According to rSCAN, BaMgAg (I4/mmm, #139) has a heat of formation of -0.2 eV per atom. At the PBEsol level, Pb4PBiO (I4mm, #107) shows a heat of formation of -0.1 eV per atom. According to GAM, alpha-ThSi2-type LaSi2 (I41/amd, #141) (remark: doubtful: it relaxed to a cell whose proportions differ from the given one's by over 8%) has a heat of formation of -0.5 eV per atom. In experiments on LaSi2 (I41/amd), the formation enthalpy is -44.4 kcal/mol (298 K). At the r2SCAN level, RuRh2Ag (P4/mmm, #123) shows a heat of formation of 0.1 eV per atom. According to LDA, Al3InS2Se4 (P1, #1) has a heat of formation of -0.9 eV per atom. According to HSE06, SrZnCuGe2 (I-4m2, #119) has a heat of formation of -0.4 eV per atom. According to r2SCAN, Au3Pd2 (I4/mmm, #139) has a heat of formation of -0.1 eV per atom. According to LDA, Sn5SiAs6 (Cm, #8) (remark: doubtful: it includes the strain energy of another functional's geometry) has a heat of formation of 0.0 eV per atom. According to OFR2, Ca2TaNO3 (Cmcm, #63) has a heat of formation of -2.7 eV per atom. At the HSE06 level, Zr3STe5 (P3m1, #156) (remark: doubtful: it includes the strain energy of another functional's geometry) shows a heat of formation of -1.2 eV per atom. According to SCAN, InBiO2 (P63/mmc, #194) has a heat of formation of -1.4 eV per atom. According to MS-B86bl, Cs2K2OI2 (I4/mmm) has a heat of formation of -1.4 eV per atom. At the r2SCAN level, Ga4AlAs2P3 (Imm2, #44) shows a heat of formation of -0.5 eV per atom. At the LDA level, CdGa4Sb4S (R3m) (remark: doubtful: it includes the strain energy of another functional's geometry) shows a heat of formation of -0.2 eV per atom. According to HSE06, Li2CaLa3Co3Cu3 (C2) (remark: doubtful: this method may have relaxed the cell to another structure than the given one) has a heat of formation of 0.2 eV per atom. At the PET-OMat-S (machine-learned potential) level, Mo2GaC (R3m, #160) shows a heat of formation of -0.2 eV per atom. According to PBEsol, Hf2TiS3 (P-62c, #190) has a heat of formation of -1.6 eV per atom. At the r²SCAN+rVV10 level, CaPt2BP (I4mm, #107) shows a heat of formation of -0.7 eV per atom. At the PBEsol level, WCo2B4 (Immm, #71) shows a heat of formation of -0.4 eV per atom. According to LDA, Ta2CoIr3 (R-3m) (remark: doubtful: it includes the strain energy of another functional's geometry) has a heat of formation of -0.3 eV per atom. At the PET-MAD-S 1.6 (machine-learned potential) level, Pd5InSe (P4/mmm, #123) shows a heat of formation of -0.4 eV per atom. According to PET-OMAD-S (machine-learned potential), Y3Sc2InN6 (Cmmm, #65) has a heat of formation of -1.5 eV per atom. According to HSE06, GePdNi2Si2 (P4mm, #99) has a heat of formation of -0.3 eV per atom. At the HSE06 level, TaAu (Cmme, #67) (remark: doubtful: it includes the strain energy of another functional's geometry) shows a heat of formation of -0.1 eV per atom.